Q: What does DFT-PBEsol give for the band of the C-C stretch of CH2 bonded to C and Si (mixed with the rock of CH3 bonded to C; wag of CH2 bonded to C and Si; the higher in wavenumber of 2 such; one mode per cell) at the reacting site after the step Si-H* + Si(nPr)Cl3 → Si-Si(nPr)Cl2* + HCl on dimerized Si(100) slab (2×1 reconstruction, one terminal H per dimer atom) (1.2 nm² cell) (remark: not checked against measurements; the product may have lower forms)?
A: The infrared intensity (per cell, field normal to the surface) is 0.0 km/mol.

Task: estimate the rev-vdW-DF2 result for the band of the bend of CH bonded to two C and Hf (mixed with the C-C stretch of CH bonded to two C and Hf; the 3rd highest in wavenumber of 6 such; 2 modes per cell) at the reacting site before the step O-H* + (O)2Hf(C5H5)(NMe2)* → (O)3Hf(C5H5)* + HNMe2 (earlier: HfCp(NMe2)3 binds at O-H and loses NMe2 as HNMe2, then the grafted group loses NMe2 as HNMe2 to another O-H) on a-SiO₂ terminated by OH at an areal density of 4.1 nm⁻² (1.5 nm² cell) (remark: not checked against measurements; one small patch, and a learned potential made the glass).
Answer: infrared intensity (per cell, field normal to the surface) 0.0 km/mol

Q: What does DFT-PBEsol give for the band of the O-H stretch of OH bonded to Mo (one mode per cell) at the reacting site after the step O-MoO2Cl* + H2O → O-MoO2(OH)* + HCl (earlier: MoO2Cl2 binds at O-H and loses Cl as HCl) on hydroxyl-terminated monoclinic HfO₂(1̄11) with 2.3 terminal and 2.3 bridged OH per nm² (1.3 nm² cell) (remark: not checked against measurements; the product may have lower forms)?
A: The infrared intensity (per cell, field normal to the surface) is 120 km/mol.

Q: What does DFT-PBEsol give for the band of the rock of CH3 bonded to N (the 3rd highest in wavenumber of 4 such; 3 modes per cell) at the reacting site after the step N-H* + Hf(NMe2)4 → N-Hf(NMe2)3* + HNMe2 on amorphous Si₃N₄ slab bearing 4.3 NH₂ and 4.3 NH per square nanometer of surface (1.2 nm² cell) (remark: not checked against measurements; one small patch, and a learned potential made the glass; the product may have lower forms; rough, from few k-points)?
A: The infrared intensity (per cell, summed over both in-plane directions) is 21 km/mol.